According to r2SCAN+rVV10, monoclinic MnF2Cl2 in P2/c (P = 4.5 GPa) has a volume per atom of 15.5 Å^3/atom.